First-principles data

crystal & symmetry & method & elastic shear modulus [GPa] & Young's modulus (Y) [GPa] & lab value \\
\hline
CaAl₂Si₂O₈ & P-3c1 & r2SCAN & 50 & 129 & CaAl2Si2O8 (Ca-feldspar, P-1): shear modulus 38 GPa, Young's modulus 99 GPa \\
Fe₂CoAs₂P₄ & P-1 & r2SCAN & 141 & 332 & - \\
MgNi₂O₄ (magnesium nickel oxide) & P4₁22 & r²SCAN+U & 68 & 181 & - \\
Pt3SnO8 & Pm & r2SCAN & 46 & 117 & - \\